Calculated properties

DFT (PBEsol) run on MgY3Co8 in R3m, neutral missing Y atom (VY) (next to 12 Co and 4 Y), 36-atom supercell finished: mean radial displacement of the defect's first coordination shell (positive outward) = -0.033 Å, max. displacement of host atoms = 0.549 Å
DFT (r2SCAN) run on HfAu2 in I4/mmm, neutral Hf vacancy, 27-atom cell finished: mean radial displacement of the defect's first coordination shell (positive outward) = -0.022 Å, max. displacement of host atoms = 0.055 Å
DFT (PBEsol) run on Sc3Co2Ni7 in C2/m, neutral Ni-on-Sc antisite (NiSc) (16-fold site), 36-atom supercell finished: mean radial displacement of the defect's first coordination shell (positive outward) = -0.055 Å, max. displacement of host atoms = 0.222 Å
DFT (r2SCAN) run on ScZrRh6 in P4/mmm, neutral Sc vacancy, 32-atom cell finished: mean radial displacement of the defect's first coordination shell (positive outward) = -0.089 Å, max. displacement of host atoms = 0.103 Å
DFT (r2SCAN) run on In6P2As3Sb in P3m1, neutral Sb-on-In antisite (site 3 of 6), 36-atom cell finished: mean radial displacement of the defect's first coordination shell (positive outward) = 0.010 Å, max. displacement of host atoms = 0.064 Å
DFT (r2SCAN) run on ordered Hg0.25Zn0.75S0.75Te0.25 in R3m, neutral missing S atom (VS) (site 3 of 3), 32-atom supercell finished: mean radial displacement of the defect's first coordination shell (positive outward) = -0.251 Å, max. displacement of host atoms = 0.689 Å
DFT (r2SCAN) run on ordered In0.8Ga0.2Te0.6Se0.4 in C2/m, neutral Ga-on-Se antisite (GaSe), 30-atom supercell finished: mean radial displacement of the defect's first coordination shell (positive outward) = -0.120 Å, max. displacement of host atoms = 0.127 Å
DFT (r2SCAN) run on Ti10Al3Sb3 in P-62m, neutral Sb vacancy, 32-atom cell finished: mean radial displacement of the defect's first coordination shell (positive outward) = -0.080 Å, max. displacement of host atoms = 0.209 Å